Simulation summary

MoNbPd (P4/nmm), (001) in-plane biaxial strain of +2% / hybrid DFT (HSE06) / mean density of states in a window of roughly ±0.2 eV centred on EF 0.520 states/eV per atom / elastic strain energy 14.18 meV/atom / avg. in-plane stress (+ = tension) 7.236 GPa
Ba3ZnO (Pm-3m) / DFT-PBEsol / mean density of states in a window of roughly ±0.2 eV centred on EF 1.032 states/eV per atom / VRH shear modulus G 14.27 GPa / Young's modulus E in the Hill approximation 37.49 GPa / C11 49.50 GPa / C12 25.49 GPa / C44 16.02 GPa